Calculated properties

Within rev-vdW-DF2, a substitutional Sb impurity at the Co site in Co₂HfSi₂ (space group I4/mmm) (1 out of 10) (remark: doubtful: it includes the strain energy of another functional's geometry) is found to have a substitution energy of 4.54 eV.
Within rVV10+SOC, Ag2RuBr6 (space group R-3) is found to have a largest spin moment on one atom of 1.080 μB and a largest orbital moment on one atom, in size of 0.183 μB.
Within TASK, the (110) surface of SrGeN2 (space group I-42d) (6.0 Å film) is found to have an electron affinity of 0.82 eV.
Within HSE06, a neutral vacancy on the Sr sublattice in SrAuAs (space group P6₃/mmc) (24-atom simulation cell) is found to have a calculated gap between filled and empty levels of 0.000 eV.
A neutral Zn vacancy (site 1 of 3) in SrMg2Zn9 (space group C2/m) (36-atom cell, from the pure elements) was studied in r2SCAN, where its defect formation energy equals 0.55 eV.
Within HSE12, the (010) surface of Ca₂CrNbO₆ (space group P2₁/c) (slab thickness = 5.5 Å) (remark: not the ground state) is found to have a net moment of 0.30 μB per atom.
Within SCAN, Sc₂Zn₂Sn (space group C2/m) is found to have a calculated band gap of 0.00 eV.
Within r²SCAN+SOC, the (10-10) surface of LuPtSn (space group P-62m) (12.8 Å film) is found to have a calculated band gap of 0.00 eV.
Within PBEsol, Cu4In3Bi (space group Pmm2) is found to have a density of states within about 0.4 eV of the Fermi level of 0.379 states/eV per atom and a highest zone-centre vibration of the computed cell of 235.6 cm⁻¹.
A neutral vacancy on the Ni sublattice (site 1 of 4) in MgNi₉Ge₂ (space group P4/mmm) (48-atom simulation cell) was studied in r2SCAN, where its mean outward shift of the defect site's first shell of neighbours equals -0.012 Å and its largest shift of a host atom equals 0.174 Å.
A neutral vacancy on the Pd sublattice (14-fold site) in Pd₃Au₂In₂ (space group R3̄m) (28-atom simulation cell) was studied in r2SCAN, where its density of states within about 0.4 eV of the Fermi level equals 0.334 states/eV per atom.
A neutral Ca antisite on the Pd site in Ca₃Pd₂ (space group R3̄) (30-site supercell, μ_Pd at the Pd-rich limit) was studied in r2SCAN, where its defect formation energy equals 3.95 eV.
A neutral vacancy on the O sublattice in spinel LiCo₂O₄ (28-atom simulation cell) was studied in vdW-DF-cx, where its density of states within about 0.4 eV of the Fermi level equals 0.915 states/eV per atom, its spin polarisation near the Fermi level equals -30.64 %, its net spin moment of the cell equals 2.65 μB and its largest spin moment on one atom equals 0.482 μB.
Within r2SCAN, TiMo₃W₂PtAl (space group Pm) is found to have a transverse speed of sound in a polycrystal of 2.934 km/s and an elastic Debye temperature of 392.2 K.
A substitutional Cl impurity at the Se site (site 2 of 2) in ordered BaS₀.₂Se₀.₈ (space group Immm) (1 out of 20) was studied in HSE06, where its calculated widest gap near the Fermi level equals 2.838 eV and its calculated gap between filled and empty levels equals 0.000 eV.
Tl₄InI₅ (space group Immm) was studied in PBEsol, where its shear modulus (Hill average) equals 7.31 GPa, its Young's modulus (Hill average) equals 19.33 GPa, its Poisson's ratio (Hill average) equals 0.321, its longitudinal speed of sound in a polycrystal equals 2.080 km/s and its transverse speed of sound in a polycrystal equals 1.067 km/s.
Within HSE06, a substitutional Ta impurity at the Sc site (site 3 of 3) in Sc₅Ti₃N₈ (space group R3̄m) (1 out of 10) is found to have a density of states within about 0.4 eV of the Fermi level of 0.222 states/eV per atom.
The neutral H interstitial in stillwellite-type SrBPO₅ (24-atom simulation cell) was studied in PBEsol (remark: doubtful: differences from other cells or methods may come from unequal k-meshes, smearings or other settings), where its largest spin moment on one atom equals 0.637 μB.
WCoGe (space group P6̄2m) was studied in MACE-MPA-0 (machine-learned potential), where its lowest optical phonon at the zone centre (negative if imaginary) equals 29.97 cm⁻¹.
Within r²SCAN+D4, Ba3LiZn2Cd3Ga6 (space group C2) is found to have a density of states within about 0.4 eV of the Fermi level of 0.465 states/eV per atom.
Rh substituting for Co in Zr3Co2PtAl3 (space group P-62m) (1 in 6) was studied in r2SCAN, where its lattice constant a equals 7.000 Å, its lattice constant c equals 3.507 Å, its mean distance from the doped site to its 9 nearest neighbours equals 2.745 Å and its change in volume per atom equals 1.034 %.
Within PBEsol, the (110) surface of Zr₄AgZn (space group P4/mmm) (slab thickness = 6.9 Å) is found to have a work function of 4.06 eV.
Within PBEsol+DMFT, a substitutional Pd impurity at the Mo site in scheelite-type SrMoO₄ (1 out of 4) is found to have a largest lasting moment of a d shell in the paramagnet of 0.048 μB and a largest instantaneous moment of a d shell of 1.300 μB.
Within HISS, a neutral Mg vacancy (next to 3 Ni and 5 Rh) in Mg4Rh3Ni (space group R-3m) (32-atom cell) is found to have a density of states within about 0.4 eV of the Fermi level of 0.372 states/eV per atom.
Within PBEsol, the (110) surface of SrAgBi (space group F4̄3m) (slab thickness = 5.0 Å) is found to have a surface energy of 0.63 J/m².
A two-dimensional structure of TiSnPtS₆ (space group R3) (2-layer-thick film) was studied in HSE06+D3 (remark: doubtful: the cells may differ in a second way, such as a distortion that only some of them made, so their differences needn't come from the stated change), where its ionization potential equals 7.03 eV.
Within r2SCAN, the (112̄0) surface of Co₂AgCu (space group R3m) (slab thickness = 3.9 Å) is found to have a surface energy of 1.65 J/m².
A substitutional Pb impurity at the Ga site in Ta₁₀Ga₆C (space group P3̄1m) (1 out of 12) was studied in HSE12s, where its density of states within about 0.4 eV of the Fermi level equals 0.358 states/eV per atom.
Within SCAN+rVV10, Ba₂Sr₂PbGeS₈ (space group Pm) is found to have a hole mass (harmonic mean over directions) of 0.541 m_e.
Zr substituting for Nb (site 3 of 4) in Ta2Nb4As3P3 (space group P1) (1 in 16) was studied in r²SCAN+SOC (remark: doubtful: it includes the strain energy of another functional's geometry), where its substitution energy equals -0.51 eV.
Within mBEEF, neutral interstitial Y in Y₄Bi₃ (space group I4̄3d) (28-site supercell, μ_Y at the Y-rich limit) (remark: doubtful: it includes the strain energy of another functional's geometry) is found to have a defect formation energy of 3.18 eV.
Within AM05, VMoSiGe₃ (space group Cm) is found to have a density of states within about 0.4 eV of the Fermi level of 0.355 states/eV per atom.